| Crystal | Space group | Theory | Work function [eV] |
|---|---|---|---|
| LuPd2Si(110) surface | No. 62 | DFT-r2SCAN | 4.3 |
| Sc3Rh4Hg(11-20) surface | No. 166 | DFT-r2SCAN | 4.2 |
| ZrGe2(131) surface | No. 63 | DFT-PBEsol | 4.3 |
| Tm2Hg(201) surface | No. 62 | r2SCAN+rVV10 | 3.4 |